Calculated properties

Calculations on cubic cesium thorium bromide Cs2ThBr6 [Fm-3m, No. 225] with HSE06 hybrid DFT yield a density of 4.275 g/cm³, a mean distance to the nearest neighbour of 3.106 Å, a lattice constant a of 11.49 Å and a mean distance from Br to its nearest neighbour of 2.833 Å. With PET-OMat-S (machine-learned potential), we obtain for orthorhombic FeZn2Al4Ga2 intermetallic [Amm2, No. 38] a bulk modulus of 79 GPa.